DFT results

[MACE-MPA-0 (machine-learned potential)] HfTiSiGe in Pmma (remark: doubtful): ΔH_f = -0.4 eV/atom
[AM05] Ca3In2 in P4/mbm: ΔH_f = -0.4 eV/atom
[PBE] W3VGeSi7 in Imm2 (remark: doubtful: it includes the strain energy of another functional's geometry): ΔH_f = -0.3 eV/atom
[MACE-MPA-0+D3(BJ) (machine-learned potential)] LuTaO4 in P2/c: ΔH_f = -3.5 eV/atom
[RPBE] ordered Hf0.25Ti0.75Si0.5Ge0.5 in Pm (remark: doubtful: it includes the strain energy of another functional's geometry): ΔH_f = -0.6 eV/atom
[PBE] GaAl2N3 in Cm (remark: doubtful: it includes the strain energy of another functional's geometry): ΔH_f = -1.1 eV/atom
[LDA] MgSnSeTe in Ima2 (remark: doubtful: it includes the strain energy of another functional's geometry): ΔH_f = -0.5 eV/atom
[PBE] vacancy-ordered double perovskite Rb2TiCl6: ΔH_f = -1.8 eV/atom [measured: formation enthalpy -1767 kJ/mol]
[PBEsol] ordered Mg0.5Zn0.5GeO3 in R3: ΔH_f = -2.0 eV/atom
[PBEsol] Pt5IrGe2Si in Pm (remark: doubtful: it includes the strain energy of another functional's geometry): ΔH_f = -0.4 eV/atom
[PET-OMat-S (machine-learned potential)] MnGa4 in Im-3m: ΔH_f = -0.2 eV/atom
[LDA] TiV in R-3m (remark: doubtful: it includes the strain energy of another functional's geometry): ΔH_f = 0.2 eV/atom
[rev-vdW-DF2] TiTaS4 in P-3m1: ΔH_f = -1.3 eV/atom
[MACE-MPA-0 (machine-learned potential)] Hf4SnO10 in C2/m: ΔH_f = -3.2 eV/atom
[PBE] HfZr2TiO8 in P-4m2 (remark: doubtful: it includes the strain energy of another functional's geometry): ΔH_f = -3.3 eV/atom
[PBE] NbMoS2Se2 in P3m1 (remark: doubtful: it includes the strain energy of another functional's geometry): ΔH_f = -0.8 eV/atom
[LDA] ordered Hf0.2Ti0.8N in Immm (remark: doubtful: it includes the strain energy of another functional's geometry): ΔH_f = -2.2 eV/atom
[PBEsol] Ga4SeS3 in Pm: ΔH_f = -0.6 eV/atom
[r²SCAN] ordered W0.5Mo0.5Te2 in Pm (remark: doubtful: it includes the strain energy of another functional's geometry): ΔH_f = -0.2 eV/atom
[PET-OMat-S (machine-learned potential)] CoNiB in Fmmm: ΔH_f = -0.3 eV/atom
[r²SCAN] ordered RuGe0.75Si0.25 in R3: ΔH_f = -0.4 eV/atom
[MACE-MPA-0 (machine-learned potential)] Hf2NbN3 in Immm: ΔH_f = -1.5 eV/atom
[r²SCAN] MnAg in R-3m (remark: not the ground state; doubtful: it includes the strain energy of another functional's geometry): ΔH_f = 0.2 eV/atom
[PET-OMat-S (machine-learned potential)] Fe2GaP in P21: ΔH_f = -0.3 eV/atom
[r²SCAN] IrCoSi4 in P4/mmm: ΔH_f = -0.5 eV/atom
[PET-MAD-S 1.6 (machine-learned potential)] LiAlTaP3 in Ama2: ΔH_f = -0.4 eV/atom
[r²SCAN] RuCu4 in R-3m: ΔH_f = 0.1 eV/atom
[LDA] post-perovskite CaPtO3: ΔH_f = -2.1 eV/atom
[PBE+U] Li4NbFe3O8 in C2/m: ΔH_f = -2.2 eV/atom
[r²SCAN] Ti5CN4 in C2/m: ΔH_f = -1.8 eV/atom
[PBE] Pt5Ni3Ge2Si6 in Pm: ΔH_f = -0.5 eV/atom
[PET-OMat-S (machine-learned potential)] empressite (AgTe): ΔH_f = -0.1 eV/atom